Simulation summary

Within r2SCAN on HSE06 geometries, a nitrogen interstitial defect paired with a nitrogen interstitial defect in monoclinic HfO$_2$ (charge state -1, total spin 1/2, approximate point group Ci (-1)) is found to have a N↑ − N↓ summed over all Hf atoms of 0.20 electrons, a N↑ − N↓ summed over all N atoms of 0.69 electrons and a N↑ − N↓ summed over all O atoms of 0.10 electrons.

Within rev-vdW-DF2, the elementary step NH$_2$NH* → NHNH* + H* on F-covered Ir(111) with 13.6 preadsorbed F atoms per nm² (in-plane cell area 1.03 nm²) (remark: not checked against measurements) is found to have an energy change of the surface reaction, each species adsorbed on its own of 0.30 eV.

The etch step *ReF5 + *F → ReF6(g) (the Re is an adatom, and takes F from the terrace) on Re(0001) with 1.0 F/nm² on the terrace (surface area of 1.05 nm² per cell) was studied in r2SCAN+rVV10 (remark: not checked against measurements; a higher saddle may lie on the way; the open-shell product is less sure), where its largest cumulative energy rise from any state to a later one on the reaction and desorption pathway equals 3.83 eV.

Within transition-state theory on rev-vdW-DF2//r2SCAN+rVV10, the reaction [C4H10N]* + MoCl5 → Cl* + [C4H10N]MoCl4* at a full inhibitor layer of butylamine (bound by BuNH2 → C4H10N* + ½ H2; 5.9 per nm²), less one molecule per cell, on clean Mo(110) (A = 1.54 nm², P = 10 Pa) (remark: not checked against measurements; from a constrained structure, not a true saddle; the top may be a constrained point on the way into the layer; with estimated vibrations) is found to have a log10 of the reaction probability per surface collision at 400 °C of 0.0.

the surface step SiH$_3$CH$_3$(ads) → CH$_3$(ads) + SiH$_3$(ads) on CsCl-structured RuSi(110) with mixed Ru/Si termination was studied in RPBE//rev-vdW-DF2 (remark: not checked against measurements), where its energy change of the surface reaction, each species adsorbed on its own equals 0.78 eV.

the gas-phase ion-pair formation e⁻ + W(CO)5(CNMe) → W(CO)4(CNMe)⁻ + CO⁺ + e⁻ (CNMe: methyl isocyanide) was studied in r2SCAN-D4//ωB97X-D3(BJ) (remark: not checked against measurements), where its thermochemical threshold at 0 K equals 13.96 eV.

gaseous NH2Cl (name: chloroamine) was studied in binary-encounter-Bethe (BEB) theory on Hartree-Fock orbitals with an ωB97M-V threshold (remark: not checked against measurements), where its maximum total electron-impact ionization cross section equals 5.80 Å² and its electron energy at the peak of the ionisation cross section equals 76 eV.

Within HSE06 + one-dimensional multiphonon theory, a carbon interstitial defect in α-Al$_2$O$_3$ (M$_{tot}$ = 0 μ_B at q = +4, M$_{tot}$ = 1 μ_B at q = +3, metastable state at q = +4) (remark: the same atoms are lower as another defect; an unsure charge correction; the repulsion is overstated; such values missed their lab check badly, and real capture can be far faster) is found to have a direct non-radiative multiphonon capture cross-section for holes at 300 K, defect initially in charge state +3 of 4.3e-23 cm², a direct non-radiative multiphonon capture cross-section for holes at 450 K, defect initially in charge state +3 of 4.3e-22 cm², a hole capture coefficient C$_p$ at 300 K by direct multiphonon capture, initial charge state +3 of 3.4e-16 cm³/s and an activation energy of the hole capture cross section near 300 K for charge state +3 of 0.16 eV.

Within ωB97X-D3(BJ), gaseous TeF5 (name: tellurium pentafluoride) is found to have a charge on the Te atom from Hirshfeld population analysis (HPA) of 0.89 e, a lowest Hirshfeld (stockholder) charge at any one fluorine centre of -0.18 e, a most positive Hirshfeld charge on a single F atom of -0.15 e, a Hirshfeld N$_α$ − N$_β$ for the Te atom of 0.42, a lowest Hirshfeld spin population on a single F atom of -0.01 and a maximum Hirshfeld spin population ρ$_s$(F) of 0.15.

The reaction HfCp2Me2 → C12H15Hf* + H* (by C-H scission; HfCp2Me2 = bis(cyclopentadienyl)dimethylhafnium) on clean Cu(111) (A = 0.88 nm², P = 10 Pa) was studied in transition-state theory on optB88-vdW//r2SCAN+rVV10 (remark: r2SCAN+rVV10 missed its lab check on sticking probabilities; assumes that the H is carried off; with estimated vibrations), where its log10 of the net turnover frequency in s⁻¹ at 150 °C, neglecting competing reactions equals -8.0, its log10 of the net turnover frequency in s⁻¹ at 250 °C, neglecting competing reactions equals -6.8, its log10 of the net turnover frequency in s⁻¹ at 350 °C, neglecting competing reactions equals -6.0 and its log10 of the net turnover frequency in s⁻¹ at 450 °C, neglecting competing reactions equals -5.4.

Within r2SCAN+rVV10, a nitrogen interstitial defect in zinc-blende InAs [F-43m, no. 216] is found to have a shortest N–As bond length, q = +1 of 1.80 Å and a shortest N–As bond length, q = 0 of 1.79 Å.

Within DFT-PBEsol, the Σ59 (553)[1-10] symmetric tilt grain boundary in diamond-cubic C (remark: not checked against measurements) is found to have a σ$_{GB}$ (grain boundary energy) of 2.180 J m⁻².

A C atom (bonded to 3 H and C) of intact adsorbed HexSH on dried amorphous SiO$_2$ surface with strained, exposed Si and a free OH density of 1.4 nm⁻² (adsorbate coverage of 0.69 per nm²) was studied in r2SCAN ΔSCF on r2SCAN+rVV10 geometries (remark: its lab check passed, but had no case like this; one small patch, and a learned potential made the glass; the surface is metastable, as it has a lower form), where its binding energy E$_b$ of the carbon 1s level with respect to the vacuum level of the surface without adsorbates (calibrated to one measured line) equals 289.89 eV.

planar-constrained hexagonal h-AlN with 16.7% of the cations replaced by Dy (0 GPa, Al$_{40}$Dy$_8$N$_{48}$ quasirandom supercell, single configuration) was studied in r2SCAN+rVV10 (remark: not checked against measurements), where its energy difference from the wurtzite phase, E − E$_{wurtzite}$ equals 250.6 meV per formula unit.

Within LAK, La4Si4I3 [C2/m] (r2SCAN structure, axes b < c < a) (remark: without dispersion, so weakly bound layers or chains may lie too far apart) is found to have an average carrier speed at the Fermi level of 4.39 ×10⁵ m/s.

Within r2SCAN+rVV10, the band of the bend of SiH bonded to C and two Si (mixed with the skeletal bend at C bonded to four Si; antisymmetric Si-C stretch of C bonded to four Si; the lower in wavenumber of 2 such; 2 modes per cell) at the reacting site after the step SiH2Cl2(g) → SiHCl2* + H* (at the two atoms of one dimer (bare Si and bare C)) on clean Si(001)-(2×1) surface (in-plane cell area of 2.4 nm²) (remark: the product may have lower forms; less sure, as it couples to atoms that were held) is found to have a fraction of the band's vibrational character from the assigned motion of 43 %.